{"formula": "CsAu2Cd2", "sg": "I4/mmm", "case": "(116) facet", "xc": "r2SCAN+rVV10", "WF [eV]": 3.08}
{"formula": "ordered Cd0.75Zn0.25S", "sg": "Pmn21", "xc": "r2SCAN+rVV10", "net magnetic moment μ [μB per atom]": 0.00}
{"formula": "SnF3", "sg": "P42/mcm", "xc": "r2SCAN+rVV10", "theoretical density [g/cm³]": 5.03, "decomposition energy ΔE_d (compound minus competing phases) [meV per atom]": 20, "cohesive energy (E_coh) [eV per atom]": 4.12}
{"formula": "CaAs2O6", "sg": "P-31m", "xc": "r²SCAN", "direction-averaged CLTE at 300 K (full QHA with r2SCAN) [ppm/K]": 6.2, "fraction of the positive contribution to thermal expansion canceled by modes with negative Grüneisen parameters at 300 K (r2SCAN) [%]": 2, "ratio of lattice thermal conductivity to coefficient of linear thermal expansion at 300 K (r2SCAN) [MW/m]": 2.82}
{"formula": "BiNbO4", "sg": "C2/c", "xc": "r²SCAN", "remark": "with spin-orbit coupling", "decomposition energy ΔE_d (compound minus competing phases) [meV per atom]": 32}
{"formula": "RbTlAl2O4", "sg": "Pbca", "xc": "r²SCAN", "theoretical density [g/cm³]": 5.47, "decomposition energy ΔE_d (compound minus competing phases) [meV per atom]": 2, "cohesive energy (E_coh) [eV per atom]": 5.23}
{"formula": "HfTaCP", "sg": "Pnnm", "xc": "PBEsol", "ΔH_f [eV per atom]": -1.04}
{"formula": "antifluorite Mg2Ge", "sg": "Fm-3m", "xc": "Boltzmann equation in r2SCAN", "coherence fraction κ_C/(κ_P + κ_C) at 300 K from r2SCAN BTE calculations [%]": 2.10, "κ_ph anisotropy ratio (max/min, 300 K, r2SCAN-BTE)": 1.00, "lowest directional κ_L at 300 K (r2SCAN, phonon BTE) [W/mK]": 10.11, "mean relative phonon linewidth at 300 K (BTE, r2SCAN) [%]": 1.14, "r²SCAN-calculated mean κ_ph at 300 K [W/mK]": 10.11, "observed": "thermal conductivity = 0.1 W/(cm K) (298 K, modulated Angström method)"}
{"formula": "FeRh3Be16Al4", "sg": "P3m1", "xc": "r²SCAN", "cell volume per atom [Å³ per atom]": 9.3}
{"formula": "Rb2Au3", "sg": "Immm", "xc": "r²SCAN", "ΔH_f [eV per atom]": -0.34}
{"formula": "Zn7GaCrSn3ON11", "sg": "Pmn21", "case": "(010) facet, no spin", "xc": "r²SCAN", "E_surf [J m-2]": 0.92}
{"formula": "K2NbSbO6", "sg": "Fm-3m", "case": "(211) surface", "xc": "r²SCAN", "E_surf [J m-2]": 1.08}